Calculated properties

AuSn4, (010) surface slab, approximately 12 Å thick, with Ge on the outermost Sn sites / HSE06 / theoretical VBM–CBM gap: 0.00 eV
Pd3Cu (P63/mmc), (0001)-oriented surface, 6.7 Å thick layer / r²SCAN / theoretical VBM–CBM gap: 0.00 eV
RhCu5 (R32) / HSE06 / theoretical VBM–CBM gap: 0.00 eV
ZrS2 (Fd-3m), (001)-oriented surface, 5.1 Å thick layer / HSE06 / theoretical VBM–CBM gap: 2.22 eV; vs observed: ZrS2 (P-3m1): band gap 1.68 eV (n-type)
cubic Li2S, (110)-oriented surface, 22.1 Å thick layer / r²SCAN / theoretical VBM–CBM gap: 3.95 eV
Y2Ge3N4O3, (100) surface slab, approximately 8 Å thick, indexed in the ordered unit cell, with Sb on the outermost N sites / MS-B86bl / theoretical VBM–CBM gap: 0.27 eV
VCdI4 (C2/m), atomically thin sheet, 1 ML / HSE06+D3 / theoretical VBM–CBM gap: 2.47 eV
Sc2SeS (P63/mmc), (11-20) surface, 5.5 Å film / HSE06 / theoretical VBM–CBM gap: 0.00 eV